Computed values

* Pa2 Rb1 S8 Sb1 (Cm): r2SCAN+rVV10 nearest-neighbour S–S distance 2.20 Å, first-neighbor distance r(Sb–S) 2.43 Å, first-neighbor distance r(Pa–S) 2.64 Å, first-neighbor distance r(Rb–S) 3.25 Å
* Ga1 Mn2 Ta1 (P4/mmm): r²SCAN first-neighbor distance r(Mn–Ga) 2.68 Å, first-neighbor distance r(Mn–Ta) 2.70 Å
* Co2 Ge4 In1 Y4 (C2/m): r²SCAN first-neighbor distance r(Co–Ge) 2.40 Å, first-neighbor distance r(In–Ge) 2.91 Å, first-neighbor distance r(Y–Ge) 2.93 Å
* Ag4 Ga4 In1 (P4_2/nmc): r²SCAN nearest-neighbour Ga–Ga distance 2.66 Å, first-neighbor distance r(Ag–Ga) 2.67 Å, first-neighbor distance r(Ag–In) 2.89 Å